Simulation summary

an N dangling bond (backed by two Si) with O in place of the N near the interface of Si3N4 on the polar faces of Al0.25Ga0.75N (1.8 Å into the amorphous Si3N4 from interface 2, the N face, (000-1), of Al0.25Ga0.75N against Si3N4) was studied in HISS (remark: one site in one model; shallow levels aren't counted; the defect moves or rebonds away from this site), where its stable charge with the Fermi level at the VBM of Al0.25Ga0.75N equals 0.00 e and its stable charge with the Fermi level at the CBM of Al0.25Ga0.75N equals -2 e.